First-principles data

α-cristobalite SiO2(101) with 4.9 single silanols per nm², band of the Si-O stretch of OH bonded to Si (mixed with the bend of OH bonded to Si; motion of the slab's own bonds; 5 modes per cell) at the reacting site before the step O-H* + Si(nPr)Cl3 → O-SiCl3* + C3H8, 1.6 nm² cell; r2SCAN+rVV10; mean length of the stretching bonds 1.630 Å; Cartesian force constant between the bond's two atoms (along the bond) 26.4 eV/Å²; share of the named motion in the band 51 %
amorphous Si3N4 with surface NH2 (4.3 nm⁻²) and NH (4.3 nm⁻²), band of the Si-N stretch of NH2 bonded to Si (the lower in wavenumber of 2 such; 2 modes per cell) at the reacting site after the step N-H* + SiMe3(NMe2) → N-SiMe3* + HNMe2, in-plane cell area of 1.2 nm²; rev-vdW-DF2 (remark: one small patch, and a learned potential made the glass; the product may have lower forms); mean length of the stretching bonds 1.752 Å